According to GGA-PBEsol, trigonal Ir2Si3 (P-3m1, #164) (in the Co2Si3 lattice) has a computed energy gap of 0.00 eV. According to PET-OMAD-S (machine-learned potential), cubic Cd3MgTe4 (P-43m, #215) has a cell volume per atom of 34.0 Å3/atom. At the r²SCAN level, tetragonal LiAuSrSi2 (I-4m2, #119) shows a mean density of states in a window of roughly ±0.2 eV centred on EF of 0.323 states/eV per atom, a free-carrier plasma energy averaged over all directions of 4.782 eV, an unscreened plasma energy in the basal plane of 4.459 eV, an unscreened plasma frequency along c of 5.368 eV, an orientationally averaged ρλ figure of merit of 16.01 10⁻¹⁶ Ω m² and a ρ0λ within the basal plane of 18.00 10⁻¹⁶ Ω m². At the r²SCAN level, cubic SrGeF6 (Fm-3m, #225) (under biaxial strain of +2.4% in the (111) plane, other dimensions fixed) shows a computed energy gap of 7.06 eV. According to DFT-LDA, orthorhombic CuBa2O3 (Immm, #71) has a mean density of states in a window of roughly ±0.2 eV centred on EF of 0.113 states/eV per atom. At the OFR2 level, orthorhombic GaY4As5 (Imm2, #44) shows a ΔEf of -0.90 eV per atom. According to SevenNet-l3i5 (machine-learned potential), hexagonal Pd3Zn2Sr (P6/mmm, #191) (remark: doubtful: the cell and its end members may not have kept one structure) has a formation energy referenced to the P6/mmm phases of SrZn5 and SrPd5 of -319.3 meV atom⁻¹. According to PET-OMAD-S (machine-learned potential), tetragonal IrCrTa2 (P4/mmm, #123) (under biaxial strain of -3.6% in the (001) plane, other dimensions fixed) (remark: without LO-TO splitting) has a highest optical phonon frequency at Γ of 297 1/cm.